{"formula": "CuLa2Zn", "sg": "Amm2", "xc": "GGA-PBEsol", "remark": "without LO-TO splitting", "highest Γ-point phonon frequency [cm^-1]": 170}